When Ti$_{3}$NbC$_{4}$ (P$\bar{4}$3m) is calculated with PBE, the density of states within about 0.2 eV of the Fermi level is 0.400 states/eV per atom.

We ran PBE on ordered Hf$_{0.5}$Ti$_{0.5}$O (R$\bar{3}$m) and found that its density of states within about 0.2 eV of the Fermi level is 0.625 states/eV per atom and its mean Fermi velocity is 4.012 10⁵ m/s.

We ran r2SCAN on YTaAg$_{3}$Ga$_{3}$ (P$\bar{4}$m2) (remark: doubtful) and found that its density of states within about 0.2 eV of the Fermi level is 0.442 states/eV per atom.

When NiCu2Zn (P4/mmm) is calculated with r2SCAN, the density of states within about 0.2 eV of the Fermi level is 0.269 states/eV per atom and the mean Fermi velocity is 6.575 10⁵ m/s.

When ordered SnS$_{0.25}$Se$_{0.5}$Te$_{0.25}$ (Pm) (in the Ge$_{4}$SSe$_{2}$Te lattice) is calculated with LAK (remark: doubtful), the density of states within about 0.2 eV of the Fermi level is 0.050 states/eV per atom.

We ran PBE on Ag5CuSn2 (Pmm2) (-2% biaxial strain in the (010) plane) and found that its density of states within about 0.2 eV of the Fermi level is 0.280 states/eV per atom and its mean in-plane stress, positive in tension is -1.950 GPa.

We ran PBEsol on ordered CdSnS$_{1.5}$Te$_{0.5}$ (P3m1) and found that its density of states within about 0.2 eV of the Fermi level is 0.067 states/eV per atom.

When 1T-titanium ditelluride (-0.8% (0001) biaxial strain) is calculated with r2SCAN+rVV10, the density of states within about 0.2 eV of the Fermi level is 0.428 states/eV per atom, the mean Fermi velocity is 4.059 10⁵ m/s, the energy relative to the unstrained cell is 1.021 meV/atom and the mean in-plane stress, positive in tension is -0.726 GPa.

When beta′-AgZn (Pm-3m) is calculated with PBEsol, the density of states within about 0.2 eV of the Fermi level is 0.240 states/eV per atom and the mean Fermi velocity is 14.15 10⁵ m/s.

When tetragonal BaFe2As2 (I4/mmm) (-2.25% biaxial strain in the (110) plane, other dimensions held) is calculated with PBE (remark: doubtful), the density of states within about 0.2 eV of the Fermi level is 0.630 states/eV per atom, the energy relative to the unstrained cell is 12.71 meV/atom and the mean in-plane stress, positive in tension is -4.650 GPa.

We ran optB88-vdW on HfTiVN$_{3}$ (I4mm) (+1% (001) biaxial strain) and found that its density of states within about 0.2 eV of the Fermi level is 0.541 states/eV per atom.

We ran PBEsol on Ni$_{3}$Cu$_{3}$Sn$_{2}$ (R3m) (pressure: 6 GPa) and found that its density of states within about 0.2 eV of the Fermi level is 0.433 states/eV per atom.

When PtCuAl$_{2}$ (P4mm) is calculated with LDA (VWN), the density of states within about 0.2 eV of the Fermi level is 0.332 states/eV per atom and the mean Fermi velocity is 8.024 10⁵ m/s.

When PbSi$_{3}$C$_{2}$Ge$_{2}$ (P3m1) is calculated with vdW-DF-cx, the density of states within about 0.2 eV of the Fermi level is 0.160 states/eV per atom.

When CoAl7 (P2/m) (+3% biaxial strain in the (001) plane) is calculated with PBEsol, the density of states within about 0.2 eV of the Fermi level is 0.459 states/eV per atom, the energy relative to the unstrained cell is 11.18 meV/atom and the mean in-plane stress, positive in tension is 3.813 GPa.

When B2 nickel monoaluminide (+1.5% shear deformation between [110] and [001]) is calculated with PBE, the density of states within about 0.2 eV of the Fermi level is 0.417 states/eV per atom, the mean Fermi velocity is 7.280 10⁵ m/s, the energy relative to the unstrained cell is 0.967 meV/atom and the shear stress is 1.729 GPa.

We ran r2SCAN on Au2In (P63/mmc) and found that its density of states within about 0.2 eV of the Fermi level is 0.248 states/eV per atom.

When Ni$_{3}$CuIn$_{2}$ (P$\bar{6}$m2) (pressure: 3 GPa) is calculated with PBEsol, the density of states within about 0.2 eV of the Fermi level is 0.512 states/eV per atom.

When cubic perovskite lanthanum cobalt oxide (pressure: 5 GPa) is calculated with WC, the density of states within about 0.2 eV of the Fermi level is 0.823 states/eV per atom and the spin polarisation near the Fermi level is -79.86 %.

When Sn$_{2}$CGe (P3m1) is calculated with PBE (remark: doubtful), the density of states within about 0.2 eV of the Fermi level is 0.120 states/eV per atom.

When CsCl-type IrAl (pressure: 4 GPa) is calculated with PBE (remark: doubtful), the density of states within about 0.2 eV of the Fermi level is 0.272 states/eV per atom.

We ran PBEsol on WNbCN (Pm) and found that its density of states within about 0.2 eV of the Fermi level is 0.511 states/eV per atom.

We ran PBEsol on WMo6 (Fmmm) (-3% biaxial strain in the (010) plane) and found that its density of states within about 0.2 eV of the Fermi level is 0.577 states/eV per atom, its energy relative to the unstrained cell is 46.15 meV/atom and its mean in-plane stress, positive in tension is -16.78 GPa.

When TaP (P63/mmc) (at 5 GPa) is calculated with PBEsol, the density of states within about 0.2 eV of the Fermi level is 0.325 states/eV per atom and the mean Fermi velocity is 3.914 10⁵ m/s.

When Be$_{3}$Al (P$\bar{6}$m2) is calculated with PBEsol, the density of states within about 0.2 eV of the Fermi level is 0.318 states/eV per atom and the mean Fermi velocity is 8.211 10⁵ m/s.

We ran r2SCAN+rVV10 on ordered TiS$_{1.5}$Se$_{0.5}$ (P3m1) (remark: doubtful) and found that its density of states within about 0.2 eV of the Fermi level is 0.189 states/eV per atom.

We ran rSCAN on Ni$_{3}$Sn$_{2}$Bi$_{2}$ (Cm) (-3% (010) biaxial strain) (remark: doubtful: the k-mesh, or the interpolation on it, may be too coarse) and found that its density of states within about 0.2 eV of the Fermi level is 0.398 states/eV per atom.

We ran PW91 on Cd$_{3}$B$_{2}$Ge$_{3}$C$_{2}$ (P$\bar{6}$m2) and found that its density of states within about 0.2 eV of the Fermi level is 0.339 states/eV per atom.

We ran LAK on AsGa$_{2}$AlN$_{4}$ (P$\bar{4}$2m) and found that its density of states within about 0.2 eV of the Fermi level is 0.078 states/eV per atom.

We ran PBE on CoNi$_{2}$Cu$_{2}$ (R3m) and found that its density of states within about 0.2 eV of the Fermi level is 0.978 states/eV per atom, its spin polarisation near the Fermi level is -61.72 % and its largest spin moment on one atom is 1.655 μB.

We ran PBE on AlWMo2 (P2/m) (-1.6% biaxial strain in the (100) plane) and found that its density of states within about 0.2 eV of the Fermi level is 0.708 states/eV per atom and its mean Fermi velocity is 4.058 10⁵ m/s.

When Ir2Pd (I4/mmm) (-1.6% biaxial strain in the (001) plane) is calculated with LDA, the density of states within about 0.2 eV of the Fermi level is 1.232 states/eV per atom and the mean Fermi velocity is 4.163 10⁵ m/s.